Compound	Symmetry	System	Method	Remark	Result
monoclinic ZrO2	P21/c	N on O's site next to N on O's site, charge +3, spin 1/2, on the O site with 3 Zr at a mean 2.09 Å and the O site with 3 Zr at a mean 2.09 Å, about C1 symmetry, nucleus: Zr with 6 O at 2.04 to 2.26 Å and 1 N at 2.49 Å, 2.49 Å from the atom with the most spin	PBEsol on HSE06 geometries	-	quadrupolar coupling constant of ⁹¹Zr -50.9 MHz; spin-up minus spin-down electron count in the atom's Voronoi cell 0.026 electrons
ordered Hf₀.₅Zr₀.₅O₂	Pc, No. 7	W(Hf)–C(O) complex, polar orthorhombic phase, Hf and Zr in alternate (001) planes, charge -1, spin 1/2, on the O site with 1 Hf and 2 Zr at a mean 2.11 Å, about C1 symmetry, nucleus: Zr with 7 O at 2.04 to 2.24 Å, 3.41 Å from the atom with the most spin	DD-PBE0 on HSE06 geometries	not checked against measurements	quadrupolar coupling constant of ⁹¹Zr -19.3 MHz